Mg2Pt9Au (P4/mmm, No. 123) / DFT (r2SCAN) / 5d orbital population per Pt atom (occupied states) 9.1 / band center ε_5d − E_F of occupied Pt states -3.27 eV / 5d orbital population per Au atom (occupied states) 9.6 / band center ε_5d − E_F of occupied Au states -4.53 eV